First-principles data

Th2CoN3 in No. 71, (100) facet, 5.3 Å film / DFT-PBEsol / density of states within about 0.2 eV of the Fermi level 0.664 states/eV per atom
In4Te2SeS, 2D sheet / LAK (remark: doubtful: it includes the strain energy of another functional's geometry) / energy of mixing from In4Se3S and In4Te3S as such sheets 0.013 meV/atom
wurtzite AlSb in P63mc, (10-10) surface, 11.4 Å film / DFT-PBE / mean distance to the nearest neighbour 2.666 Å / distance between the film's outermost nuclei 9.472 Å / shortest distance between two atoms 2.605 Å
LiAgReI6 in R3, sheet, 1 layer / DFT (LDA) / largest spin moment on one atom 1.984 μB
Ti3CN2 in No. 71 / PET-OMAD-S (machine-learned potential) / energy of formation -1.67 eV/atom
YSc4N5 in C2/m / PET-OMAD-S (machine-learned potential) / volume 11.8 Å³/atom
ScInSiGeO7 in No. 1 / B3LYP / calculated widest gap near the Fermi level 5.140 eV / calculated gap between filled and empty levels 5.140 eV
Ag in R-3m, (11-20) surface, 4.3 Å film / WC (remark: doubtful: it includes the strain energy of another functional's geometry) / surface energy 1.17 J/m2; vs experiment: Ag (Fm-3m): mean surface energy 1.14 J/m² (crystal-vapor)